Relaxed structures from a DFT study of O on Si's site at the perfect 60° dislocation in Si (Fd-3m)

They can include metastable forms and reference structures, such as a clean host or a free molecule. Learned potentials proposed many of the starting structures, and made any amorphous part.

The defect in the dipole's cell (OSi575), relaxed in r2SCAN:
576
Lattice="18.2425 -18.9558 -1.0481 21.6862 18.9558 0.6063 0 0 15.3992" pbc="T T T"
Si 23.847 -0.422 -0.22
Si 17.617 -2.759 -0.061
Si 19.829 -16.201 0.014
Si 22.113 -15.404 0.027
Si 15.469 -3.596 0.008
Si 22.091 -3.572 -0.04
Si 24.303 -2.761 -0.025
Si 15.486 -15.432 0.068
Si 15.634 -13.081 0.137
Si 22.271 -13.036 0.077
Si 17.838 -12.252 0.092
Si 24.544 -12.275 0.12
Si 17.879 -9.893 0.111
Si 24.584 -9.882 0.119
Si 20.088 -9.09 0.089
Si 13.493 -6.833 0.146
Si 20.025 -6.728 0.06
Si 26.83 -6.663 0.139
Si 15.632 -5.949 0.089
Si 22.232 -5.936 0.063
Si 29.129 -3.362 0.104
Si 11.294 -3.18 0.141
Si 13.534 -9.151 0.176
Si 26.841 -9.083 0.185
Si 11.336 -9.881 0.342
Si 29.1 -5.794 0.251
Si 10.892 -0.931 0.331
Si 31.569 -2.639 0.358
Si 32.248 -0.325 0.447
Si 9.123 -6.145 0.48
Si 38.817 -0.423 0.521
Si 34.521 0.401 0.522
Si 6.91 -6.79 0.602
Si 9.141 -3.859 0.586
Si 34.953 2.737 0.73
Si 4.996 -2.748 0.756
Si 30.796 3.842 0.889
Si 33.022 6.77 0.879
Si 5.439 -0.412 0.971
Si 7.712 0.311 1.04
Si 1.162 0.412 0.979
Si 30.808 6.127 0.997
Si 29.052 0.883 1.1
Si 8.402 2.621 1.138
Si 28.594 9.86 1.135
Si 28.647 3.134 1.305
Si 10.842 3.292 1.347
Si 10.84 5.745 1.307
Si 26.442 6.798 1.317
Si 13.085 9.061 1.341
Si 26.398 9.12 1.298
Si 24.304 13.063 1.348
Si 24.482 3.535 1.417
Si 17.674 5.916 1.434
Si 24.307 5.901 1.366
Si 13.092 6.637 1.374
Si 19.887 6.707 1.425
Si 19.836 9.071 1.403
Si 15.344 9.863 1.389
Si 22.047 9.874 1.37
Si 22.098 12.234 1.396
Si 15.395 12.257 1.393
Si 17.674 13.02 1.427
Si 24.465 15.415 1.42
Si 15.617 2.732 1.496
Si 22.318 2.737 1.52
Si 17.827 3.55 1.508
Si 17.888 15.386 1.499
Si 20.158 16.187 1.493
Si 13.97 -0.453 1.674
Si 20.547 -0.415 1.709
Si 27.186 -0.322 1.693
Si 16.107 0.394 1.659
Si 22.733 0.395 1.702
Si 18.761 -15.4 1.949
Si 18.746 -3.567 1.879
Si 25.542 -3.509 1.929
Si 14.366 -2.805 1.925
Si 20.932 -2.764 1.861
Si 27.79 -2.624 1.947
Si 16.526 -16.237 1.972
Si 18.927 -13.039 2.006
Si 21.165 -12.239 2.002
Si 21.211 -9.872 2.012
Si 16.786 -9.098 2.041
Si 23.449 -9.084 2.032
Si 16.724 -6.745 2.017
Si 23.408 -6.705 1.993
Si 18.906 -5.928 1.974
Si 25.644 -5.891 2.035
Si 12.358 -3.908 2.045
Si 14.572 -12.263 2.069
Si 14.604 -9.927 2.097
Si 27.97 -9.923 2.129
Si 12.429 -6.19 2.123
Si 30.233 -6.634 2.191
Si 10.232 -9.163 2.304
Si 32.521 -5.881 2.266
Si 32.653 -3.494 2.298
Si 31.167 0.705 2.257
Si 10.224 -6.864 2.366
Si 35.005 -2.76 2.359
Si 35.515 -0.429 2.443
Si 8.127 -2.952 2.547
Si 37.783 0.381 2.46
Si 5.864 -5.968 2.55
Si 5.942 -3.641 2.648
Si 33.954 3.612 2.67
Si 10.847 -0.898 2.776
Si 31.75 2.931 2.754
Si 34.052 5.943 2.774
Si 2.202 -0.4 2.904
Si 4.487 0.404 2.941
Si 8.57 -0.67 2.96
Si 4.957 2.742 2.999
Si 29.715 6.826 2.97
Si 29.694 9.128 3.033
Si 7.302 3.465 3.066
Si 7.419 5.855 3.102
Si 27.553 6.032 3.225
Si 9.707 6.599 3.21
Si 25.31 9.924 3.217
Si 12.149 2.629 3.327
Si 27.653 3.704 3.34
Si 14.284 5.883 3.32
Si 23.194 6.716 3.287
Si 16.481 9.074 3.322
Si 23.137 9.072 3.281
Si 11.961 9.895 3.253
Si 18.722 9.857 3.332
Si 18.777 12.224 3.348
Si 25.345 12.252 3.257
Si 21.019 13.024 3.336
Si 25.562 2.785 3.379
Si 14.394 3.5 3.389
Si 21.176 3.554 3.425
Si 21.007 5.913 3.353
Si 16.52 6.694 3.35
Si 21.215 15.384 3.405
Si 23.452 16.216 3.38
Si 12.687 0.309 3.504
Si 18.99 2.751 3.45
Si 17.216 -0.417 3.623
Si 19.382 0.403 3.603
Si 26.095 0.476 3.624
Si 23.925 -0.395 3.66
Si 15.475 -3.6 3.849
Si 22.102 -3.555 3.806
Si 17.618 -2.762 3.788
Si 24.321 -2.742 3.822
Si 19.826 -16.197 3.863
Si 15.468 -15.431 3.902
Si 22.108 -15.394 3.875
Si 22.271 -13.028 3.925
Si 17.837 -12.252 3.938
Si 20.093 -9.085 3.935
Si 20.039 -6.72 3.9
Si 15.629 -5.955 3.944
Si 22.252 -5.922 3.902
Si 11.219 -2.998 3.856
Si 15.628 -13.077 3.973
Si 24.544 -12.265 3.966
Si 17.882 -9.891 3.958
Si 24.588 -9.873 3.966
Si 26.843 -9.073 4.031
Si 26.833 -6.648 3.986
Si 29.081 -3.309 3.959
Si 13.537 -9.183 4.055
Si 13.504 -6.873 4.051
Si 29.084 -5.757 4.068
Si 11.333 -9.905 4.196
Si 31.51 -2.637 4.196
Si 32.065 -0.302 4.202
Si 9.133 -6.097 4.319
Si 34.41 0.41 4.326
Si 6.921 -6.759 4.444
Si 9.135 -3.798 4.412
Si 38.816 -0.432 4.371
Si 5.027 -2.751 4.624
Si 34.925 2.735 4.56
Si 33.012 6.743 4.735
Si 1.143 0.417 4.821
Si 30.803 3.784 4.761
Si 5.546 -0.425 4.861
Si 30.8 6.082 4.856
Si 7.887 0.29 4.978
Si 8.437 2.627 4.999
Si 28.598 9.889 4.981
Si 26.428 6.847 5.115
Si 26.395 9.159 5.119
Si 10.858 3.303 5.207
Si 10.847 5.753 5.163
Si 24.291 5.951 5.213
Si 13.096 6.644 5.229
Si 13.086 9.067 5.199
Si 15.343 9.865 5.241
Si 22.051 9.866 5.222
Si 15.391 12.258 5.248
Si 24.311 13.055 5.21
Si 15.608 2.736 5.348
Si 28.718 2.981 5.303
Si 24.435 3.605 5.275
Si 17.671 5.912 5.289
Si 19.888 6.704 5.28
Si 19.835 9.069 5.257
Si 22.101 12.228 5.25
Si 17.667 13.017 5.276
Si 17.844 15.383 5.326
Si 24.49 15.41 5.285
Si 20.129 16.183 5.331
Si 22.294 2.754 5.364
Si 17.826 3.544 5.361
Si 13.841 -0.498 5.497
Si 20.535 -0.41 5.539
Si 16.006 0.385 5.497
Si 22.698 0.41 5.52
Si 27.244 -0.305 5.63
Si 18.737 -3.571 5.723
Si 20.913 -2.759 5.696
Si 16.509 -16.232 5.812
Si 18.753 -15.402 5.796
Si 23.405 -6.703 5.843
Si 18.917 -5.929 5.819
Si 12.288 -3.737 5.81
Si 25.527 -3.504 5.788
Si 14.373 -2.807 5.764
Si 27.774 -2.623 5.836
Si 18.923 -13.041 5.855
Si 14.591 -12.276 5.923
Si 21.163 -12.24 5.852
Si 21.21 -9.872 5.862
Si 16.793 -9.096 5.889
Si 23.448 -9.083 5.881
Si 16.735 -6.741 5.863
Si 12.381 -6.062 5.939
Si 25.64 -5.886 5.885
Si 14.623 -9.95 5.956
Si 27.971 -9.907 5.978
Si 30.217 -6.589 6.034
Si 10.236 -9.144 6.144
Si 32.512 -5.859 6.113
Si 32.637 -3.469 6.141
Si 10.217 -6.842 6.206
Si 34.992 -2.751 6.199
Si 31.374 0.658 6.216
Si 35.468 -0.415 6.25
Si 37.758 0.386 6.288
Si 5.882 -5.962 6.408
Si 8.19 -2.951 6.423
Si 29.093 0.882 6.383
Si 5.989 -3.632 6.515
Si 34.001 3.624 6.532
Si 31.814 2.939 6.626
Si 34.071 5.95 6.628
Si 2.182 -0.397 6.729
Si 4.449 0.417 6.748
Si 4.958 2.749 6.839
Si 29.707 6.849 6.808
Si 8.773 -0.726 6.919
Si 7.303 3.483 6.905
Si 7.419 5.871 6.946
Si 29.699 9.148 6.873
Si 27.504 6.171 7.046
Si 27.573 3.89 7.112
Si 9.707 6.614 7.058
Si 23.143 9.077 7.142
Si 11.955 9.929 7.1
Si 25.328 9.902 7.081
Si 25.364 12.239 7.114
Si 12.152 2.6 7.187
Si 25.533 2.839 7.2
Si 14.389 3.5 7.248
Si 14.275 5.892 7.182
Si 21.014 5.913 7.209
Si 16.514 6.695 7.204
Si 23.2 6.724 7.157
Si 16.472 9.076 7.177
Si 18.715 9.857 7.183
Si 18.766 12.225 7.2
Si 21.01 13.02 7.185
Si 21.2 15.38 7.237
Si 23.434 16.22 7.213
Si 18.993 2.75 7.306
Si 21.179 3.554 7.287
Si 17.214 -0.414 7.443
Si 12.752 0.284 7.428
Si 19.391 0.402 7.443
Si 25.912 0.512 7.404
Si 23.8 -0.394 7.485
Si 22.055 -3.56 7.64
Si 17.617 -2.758 7.635
Si 24.248 -2.738 7.642
Si 19.83 -16.199 7.708
Si 22.114 -15.4 7.723
Si 22.241 -5.924 7.749
Si 15.469 -3.595 7.706
Si 15.485 -15.43 7.765
Si 15.634 -13.08 7.834
Si 22.274 -13.032 7.774
Si 17.839 -12.25 7.789
Si 24.547 -12.266 7.818
Si 17.881 -9.891 7.808
Si 24.588 -9.871 7.817
Si 20.091 -9.086 7.785
Si 13.493 -6.832 7.845
Si 20.033 -6.724 7.751
Si 26.829 -6.637 7.837
Si 15.633 -5.948 7.787
Si 29.083 -3.277 7.837
Si 11.298 -3.178 7.843
Si 13.535 -9.15 7.874
Si 26.843 -9.063 7.882
Si 29.072 -5.719 7.933
Si 11.337 -9.88 8.04
Si 10.895 -0.93 8.032
Si 31.544 -2.61 8.071
Si 32.236 -0.307 8.145
Si 9.125 -6.143 8.182
Si 38.814 -0.424 8.207
Si 34.514 0.406 8.218
Si 6.912 -6.787 8.303
Si 9.145 -3.857 8.289
Si 34.952 2.74 8.426
Si 4.997 -2.748 8.456
Si 30.796 3.844 8.584
Si 33.023 6.771 8.576
Si 5.442 -0.411 8.67
Si 7.715 0.313 8.74
Si 1.161 0.412 8.671
Si 30.808 6.129 8.694
Si 29.04 0.906 8.829
Si 8.404 2.624 8.837
Si 28.595 9.863 8.838
Si 28.642 3.155 9.013
Si 10.844 3.3 9.048
Si 10.841 5.757 9.008
Si 26.439 6.81 9.026
Si 26.398 9.128 9.003
Si 24.305 13.062 9.048
Si 17.675 5.916 9.137
Si 24.295 5.932 9.084
Si 13.083 6.675 9.087
Si 19.888 6.708 9.129
Si 13.062 9.122 9.068
Si 19.836 9.071 9.104
Si 15.333 9.882 9.094
Si 22.049 9.872 9.074
Si 22.098 12.232 9.097
Si 15.369 12.277 9.105
Si 17.657 13.027 9.128
Si 24.466 15.414 9.118
Si 15.62 2.732 9.199
Si 22.306 2.747 9.229
Si 17.829 3.55 9.212
Si 24.456 3.58 9.153
Si 17.862 15.393 9.158
Si 20.143 16.188 9.172
Si 27.091 -0.202 9.333
Si 27.533 -2.478 9.434
Si 13.973 -0.454 9.376
Si 20.532 -0.412 9.416
Si 16.11 0.393 9.362
Si 22.71 0.405 9.417
Si 18.767 -15.397 9.645
Si 18.741 -3.567 9.578
Si 25.435 -3.51 9.595
Si 14.371 -2.805 9.627
Si 20.922 -2.761 9.561
Si 16.533 -16.231 9.666
Si 18.929 -13.037 9.703
Si 21.165 -12.239 9.699
Si 21.209 -9.872 9.709
Si 16.788 -9.098 9.738
Si 23.444 -9.083 9.729
Si 16.727 -6.744 9.713
Si 23.396 -6.703 9.689
Si 18.909 -5.928 9.669
Si 25.626 -5.889 9.732
Si 12.361 -3.908 9.747
Si 14.573 -12.262 9.767
Si 14.605 -9.926 9.795
Si 27.967 -9.902 9.83
Si 12.43 -6.19 9.823
Si 10.232 -9.165 10.004
Si 30.149 -6.449 9.97
Si 32.497 -5.844 9.986
Si 32.702 -3.471 9.977
Si 35.041 -2.745 10.045
Si 31.171 0.704 9.972
Si 10.226 -6.865 10.067
Si 35.533 -0.413 10.133
Si 8.126 -2.951 10.248
Si 37.797 0.387 10.151
Si 5.864 -5.966 10.251
Si 5.941 -3.64 10.349
Si 33.958 3.615 10.369
Si 10.848 -0.897 10.477
Si 31.751 2.934 10.451
Si 34.052 5.944 10.472
Si 2.199 -0.399 10.598
Si 4.486 0.406 10.638
Si 8.57 -0.669 10.66
Si 4.958 2.744 10.696
Si 29.714 6.822 10.67
Si 29.695 9.125 10.733
Si 7.303 3.47 10.763
Si 7.42 5.863 10.8
Si 27.551 6.035 10.93
Si 9.709 6.613 10.908
Si 25.309 9.928 10.922
Si 12.149 2.63 11.026
Si 27.649 3.707 11.049
Si 14.281 5.89 11.017
Si 16.518 6.699 11.049
Si 23.192 6.72 11.01
Si 16.477 9.08 11.02
Si 23.137 9.075 10.992
Si 18.72 9.861 11.03
Si 11.926 10.004 10.987
Si 18.774 12.229 11.043
Si 25.345 12.255 10.959
Si 21.017 13.026 11.033
Si 25.563 2.777 11.09
Si 14.393 3.504 11.088
Si 21.175 3.555 11.137
Si 21.007 5.914 11.058
Si 21.204 15.387 11.09
Si 23.445 16.218 11.071
Si 12.688 0.31 11.204
Si 18.99 2.749 11.157
Si 17.217 -0.421 11.328
Si 19.381 0.401 11.315
Si 26.098 0.461 11.345
Si 23.923 -0.399 11.363
Si 22.084 -3.56 11.51
Si 17.624 -2.765 11.495
Si 24.294 -2.752 11.531
Si 19.825 -16.199 11.561
Si 15.497 -15.408 11.601
Si 22.105 -15.399 11.573
Si 22.264 -13.035 11.624
Si 17.846 -12.244 11.637
Si 20.093 -9.085 11.634
Si 20.034 -6.721 11.599
Si 15.631 -5.957 11.643
Si 22.243 -5.927 11.602
Si 15.48 -3.602 11.552
Si 11.22 -2.999 11.556
Si 15.639 -13.061 11.673
Si 24.535 -12.276 11.665
Si 17.884 -9.887 11.657
Si 24.567 -9.889 11.666
Si 26.819 -9.101 11.733
Si 13.505 -6.876 11.75
Si 26.761 -6.695 11.702
Si 13.536 -9.187 11.754
Si 11.33 -9.912 11.896
Si 32.186 -0.21 11.917
Si 9.133 -6.098 12.019
Si 28.914 -5.679 11.956
Si 31.908 -2.521 11.959
Si 34.493 0.472 12.032
Si 6.921 -6.761 12.144
Si 9.135 -3.799 12.112
Si 38.82 -0.429 12.068
O 28.579 -4.056 12.315
Si 5.021 -2.749 12.322
Si 34.963 2.779 12.263
Si 33.009 6.735 12.435
Si 1.145 0.417 12.518
Si 30.798 3.766 12.462
Si 5.542 -0.423 12.56
Si 30.795 6.067 12.556
Si 7.884 0.291 12.677
Si 8.435 2.629 12.697
Si 28.598 9.886 12.681
Si 26.427 6.845 12.819
Si 26.394 9.158 12.822
Si 10.857 3.305 12.904
Si 10.846 5.757 12.858
Si 24.301 5.927 12.926
Si 13.092 6.654 12.919
Si 13.079 9.086 12.885
Si 15.34 9.872 12.937
Si 22.049 9.872 12.925
Si 22.1 12.234 12.949
Si 15.391 12.265 12.942
Si 24.31 13.059 12.909
Si 15.608 2.731 13.044
Si 28.717 2.932 12.993
Si 24.458 3.567 13.003
Si 17.671 5.912 12.986
Si 19.886 6.705 12.981
Si 19.835 9.071 12.955
Si 17.67 13.019 12.973
Si 17.861 15.383 13.021
Si 24.481 15.414 12.982
Si 20.139 16.185 13.026
Si 22.306 2.745 13.07
Si 17.825 3.543 13.062
Si 13.841 -0.5 13.198
Si 27.369 -0.531 13.216
Si 20.546 -0.416 13.248
Si 16.006 0.381 13.196
Si 22.713 0.4 13.231
Si 18.747 -3.572 13.434
Si 27.844 -3.006 13.422
Si 20.928 -2.765 13.415
Si 16.516 -16.229 13.515
Si 18.756 -15.405 13.498
Si 18.917 -5.93 13.522
Si 12.288 -3.741 13.509
Si 25.503 -3.566 13.487
Si 14.372 -2.81 13.464
Si 18.92 -13.045 13.556
Si 14.594 -12.273 13.624
Si 21.157 -12.25 13.553
Si 21.197 -9.885 13.564
Si 16.795 -9.095 13.59
Si 23.431 -9.107 13.585
Si 16.736 -6.741 13.565
Si 23.363 -6.736 13.553
Si 12.381 -6.066 13.639
Si 25.583 -5.94 13.602
Si 14.624 -9.948 13.657
Si 27.967 -9.919 13.677
Si 30.223 -6.622 13.747
Si 10.234 -9.151 13.844
Si 32.524 -5.867 13.813
Si 10.215 -6.847 13.905
Si 32.766 -3.485 13.896
Si 35.076 -2.753 13.93
Si 31.404 0.669 13.93
Si 35.497 -0.407 13.96
Si 37.777 0.389 13.994
Si 29.107 0.805 14.039
Si 5.881 -5.962 14.106
Si 8.186 -2.951 14.12
Si 5.984 -3.631 14.212
Si 34.01 3.632 14.236
Si 31.822 2.948 14.334
Si 34.074 5.955 14.331
Si 2.178 -0.395 14.431
Si 4.446 0.416 14.449
Si 4.955 2.748 14.539
Si 29.705 6.836 14.507
Si 8.77 -0.726 14.617
Si 7.301 3.48 14.605
Si 7.415 5.866 14.645
Si 29.696 9.138 14.572
Si 27.504 6.144 14.74
Si 27.581 3.855 14.799
Si 9.705 6.605 14.757
Si 23.143 9.075 14.84
Si 11.958 9.905 14.798
Si 25.327 9.903 14.78
Si 25.363 12.241 14.814
Si 12.15 2.598 14.884
Si 25.592 2.711 14.891
Si 14.388 3.492 14.939
Si 14.278 5.88 14.865
Si 21.016 5.91 14.907
Si 16.514 6.692 14.898
Si 23.203 6.719 14.855
Si 16.477 9.073 14.868
Si 18.717 9.857 14.879
Si 18.773 12.225 14.895
Si 21.013 13.025 14.883
Si 21.197 15.384 14.942
Si 23.431 16.222 14.916
Si 18.995 2.748 15.005
Si 21.183 3.549 14.986
Si 17.216 -0.416 15.143
Si 12.749 0.283 15.125
Si 26.032 0.319 15.073
Si 19.394 0.399 15.144
